Formula  Case  Functional  Remark  log10 of the rate constant from the adsorbed state in s⁻¹ at 250 °C
methylated amorphous SiO2 as a model for SiOCH, with 2.8 Si–CH3 nm⁻² and 1.4 OH nm⁻²  reaction [C7H5O2]* + Ru(EtCp)2 → EtCp* + [C7H5O2]Ru(EtCp) (Ru(EtCp)2 = bis(ethylcyclopentadienyl)ruthenium) at a full inhibitor layer of benzoic acid (bound by PhCOOH + OH* → C7H5O2* + H2O; 0.7 per nm²), at a gas pressure of 10 Pa, in a 1.45 nm² simulation cell  transition-state theory on optB88-vdW//r2SCAN+rVV10  not checked against measurements; a higher saddle may lie on the way; from a constrained structure, not a true saddle; one patch of a glass that a learned potential made; the slab may have a lower form; with estimated vibrations  -24.6